S(O)2(OH)(OOH) + GeH(GeH3)3 reaction yielding H2SO4 + Ge(OH)(GeH3)3 in water, undissociated molecules at 1 mol/L in pure water, no explicit solvent | PBE0-D3(BJ)/SMD//B3LYP-D4 (remark: checked against only a few measurements) | free energy of reaction ΔGr (T = 25 °C) -365.7 kJ/mol